Simulation summary

Compound	Space group	Method	Remark	Result
SnHfGe₂O₈	I-4	r²SCAN	doubtful	harmonic average of the effective mass of holes over crystal directions 1.303 m_e
In2Ga2AlAs5	R3m	r²SCAN	-	harmonic average of the effective mass of holes over crystal directions 0.112 m_e
YScTa2O8	P2	PBE	doubtful	harmonic average of the effective mass of holes over crystal directions 2.770 m_e
ordered Hf₀.₅Zr₀.₅Cl₄	P2	LDA	doubtful	harmonic average of the effective mass of holes over crystal directions 1.911 m_e
MnTi₂Ca₂O₈	C2/m	PBEsol	-	harmonic average of the effective mass of holes over crystal directions 3.086 m_e; isotropic shear modulus μ (Hill approximation) 57.02 GPa; E_Hill 150.3 GPa; highest zone-center phonon frequency of the computed cell 674.1 cm^-1; largest local spin magnetic moment μ_spin 2.390 μ_B; excess enthalpy over a mechanical mixture of C2/m Ca₂Mn₃O₈ and C2/m Ca₂Ti₃O₈ -5.649 meV atom⁻¹
Sn₂ZrHfPb₄O₁₂	Amm2	PBEsol	-	harmonic average of the effective mass of holes over crystal directions 0.616 m_e
BiSbS₃	Cm	PBE+D3(BJ)	-	harmonic average of the effective mass of holes over crystal directions 0.784 m_e
ordered Zn₀.₇₅Cd₀.₂₅O	P-43m	PBE	doubtful: the gap is so narrow that the bands may be inverted	harmonic average of the effective mass of holes over crystal directions 0.196 m_e